Calculated properties

Na5Mn4O10 in P1, metal: Na, role: cathode
functional: r2SCAN+U
mean Na half-cell voltage on discharge to 1.5 V: 2.30 V
specific capacity Q for Na at potentials ≥ 1.5 V: 54 mAh/g
relative volume change upon reaction with sodium down to 1.5 V: 6 %